Calculated properties

GW (G₀W₀@PBE) predicts that cubic cesium lead trichloride (uniaxially strained by +3% along [110]) has a calculated smallest valence-to-conduction band gap at the same k-point of 3.349 eV.
ωB97X predicts that tetragonal Sc2YLaO6 (P4/mmm) has a calculated smallest valence-to-conduction band gap at the same k-point of 8.959 eV.